When an In atom (bonded to 5 O; 3.42 Å from the defect) at an O vacancy (charge +2; the missing O was bonded to 3 In; nearest metals In at 2.2 Å, In at 2.6 Å, In at 2.7 Å, In at 3.4 Å and In at 3.7 Å) in amorphous In2O3 is calculated with LAK on r²SCAN geometries (remark: such values missed their lab check, which had only other elements; a learned potential made the glass; includes a lasting rearrangement of the glass), the ¹¹⁵In quadrupolar coupling constant C_Q is -299 MHz.
When oxygen-deficient Al-doped rutile TiO2 (2 Ti-site Al and 1 O vacancy in 8 f.u.) (lowest arrangement found, (110) film strained 50% of the way to the lattice of MoO2, space group Cm) is calculated with r²SCAN+rVV10 (remark: not checked against measurements), the oxygen character of the valence-band-edge states is 0.96, the fractional contribution of titanium to the conduction band edge is 0.88 and the fractional contribution of oxygen to the conduction band edge is 0.10.
When an O atom (bonded to 2 In and 1 Ga; 3.65 Å from the defect) at an O vacancy (charge 0; the missing O was bonded to 1 In and 3 Zn; nearest metals Zn at 1.8 Å, In at 1.9 Å, Zn at 2.3 Å and Zn at 2.7 Å) in low-density amorphous InGaZnO4 (5.24 g/cm³) is calculated with HSE06 on r²SCAN geometries (remark: such values missed their lab check; a learned potential made the glass), the ¹⁷O C_Q is 5.49 MHz.
We ran rev-vdW-DF2 on an ordered monolayer of the alcohol C4H10O (R-OH → RO* + H*, R = butyl, H* on a surface anion) on adsorbate-free α-Al2O3(0001) (3.41 molecules/nm², 2 per cell) (remark: this kind of calculation missed its lab check; such changes were mostly too negative; protons moved, so the layer isn't quite the equation's product; a surface atom has sunk, which raises the work function, and another form may be as low) and found that its coating-induced work function change Δφ from the vacuum level shift under flat-band conditions is -0.34 eV.
We ran DFT (r2SCAN) on a Ga atom (bonded to 5 O; 2.99 Å from the defect) at interstitial H (charge +1; as a hydroxyl; nearest metals Ga at 2.2 Å, Ga at 2.3 Å, Ga at 2.6 Å, Ga at 2.9 Å and Ga at 2.9 Å) in amorphous-phase Ga2O3 (remark: such values missed their lab check; a learned potential made the glass; includes a lasting rearrangement of the glass) and found that its ⁷¹Ga C_Q is -20.6 MHz and its EFG asymmetry parameter η is 0.47.
We ran HSE06 on r²SCAN geometries on a Ga atom (bonded to 4 O at 1.81 to 1.91 Å) (the higher in coupling of 2 such) in a-In–Ga–Zn–O with cation ratio In:Ga:Zn = 2:2:1 (non-defective cell, melt-quench realization 8) (remark: such values missed their lab check; a learned potential made the glass) and found that its ⁷¹Ga C_Q is 23.7 MHz.
We ran DFT-PBEsol on wurtzite AlN carrying Mg on the cation sublattice at 8.33% site occupancy and O on the anion sublattice at 8.33% site occupancy (stress-free, Al44Mg4N44O4 SQS supercell, one configuration) and found that its static dielectric tensor component ε11 = ε22 at constant strain (3 ∥ c) is 8.15 and its static dielectric constant parallel to c at constant strain, ε∥^S is 9.92.
We ran rev-vdW-DF2//r²SCAN+rVV10 on the reaction Ba(acac)* + F* → Ba vacancy + BaF(acac)(g) at a top Ba atom (originally bonded to 7 F) on BaF2 (111) (in-plane supercell area: 1.48 nm2) (remark: not checked against measurements) and found that its desorption energy of the volatile etch product is 4.91 eV.
When dissociation of adsorbed Si2H6 into 2 adsorbed SiH3 on the Si-terminated Mo3Si(110) surface is calculated with optB88-vdW//rev-vdW-DF2 (remark: not checked against measurements; an adsorbate has partly split), the reaction energy for separately adsorbed reactants and products is -0.57 eV.
We ran r²SCAN+rVV10 on a short-circuited Ru(0001)/Hf0.5Zr0.5O2(111)/Ru(0001) capacitor with a polar Pca2_1 film (6 cation planes thick, ordered alloy, hcp Ru strained to fit the film, abrupt single-domain model, polarization counted from cubic fluorite, with W in place of all the outermost cations and 1 O added for each outermost cation at its top interface, polarized away from the top interface) (remark: the same calculation in HSE06 missed its lab check; the film became distorted at an interface) and found that its electron Schottky barrier height with polarization pointing away from the interface is 1.76 eV, its Φn (P pointing toward the interface) is 2.00 eV, its Schottky barrier for holes ΦBp (P away from the contact) is 2.76 eV and its p-type Schottky barrier with polarisation pointing towards the interface is 2.53 eV.
We ran HSE06 ΔSCF on r²SCAN geometries on an O atom (of a hydroxyl; neighbours Zn at 1.94 Å (which has 4 O), In at 2.23 Å (6 O), Ga at 2.33 Å (5 O); H at 0.980 Å; 0.98 Å from the defect) at interstitial H (charge -1; as a hydroxyl; nearest metals Zn at 2.5 Å, Ga at 2.9 Å, In at 2.9 Å, Ga at 2.9 Å and In at 3.0 Å) in amorphous In-Ga-Zn oxide (In:Ga:Zn = 3:1:2) (remark: a learned potential made the glass; it may ionize in a larger cell; metals trap two of the electrons, and in HSE06 such forms are almost never as stable as charge +1; without the cell's charged background, about 0.2 eV higher per unit of positive charge) and found that its XPS chemical shift ΔEb of the O 1s level relative to its mean in the defect-free film is 1.60 eV.
When an unsaturated bond on a Si atom bonded to three N atoms, close to the interface of Si3N4 on the polar faces of GaN (5.1 Å into the amorphous Si3N4 from interface 2, the N face, (000-1), of GaN against Si3N4, total charge 0, reaction: Si-H + HF → Si-F + H2) is calculated with hybrid DFT (HSE06) (remark: one path at one site in one model; not checked against measurements), the EIS − [E(neutral passivated site) + E(HF, gas)] is 0.23 eV, the energy of the transition state with respect to a lone neutral passivated site and a free HF molecule is 1.98 eV, the FS energy vs. lone neutral passivated center and HF(g) is 1.23 eV and the reaction energy for infinitely separated reactants and products is -1.07 eV.